Computed values

## O interstitial near the amorphous SiO$_2$/amorphous InGaZnO$_4$ interface, 3.2 Å into the amorphous InGaZnO4 from interface 2, bonded to 2 In + 1 O at charge +1, bonded to 3 In + 1 Zn at charge -2
DFT (r2SCAN) results
remark: one site in one model; a metastable level in HSE06; the glass itself may hold the carrier; the same calculation in HSE06 missed its lab check
(-1/-2) charge transition level above the VBM of amorphous InGaZnO$_4$: 0.77 eV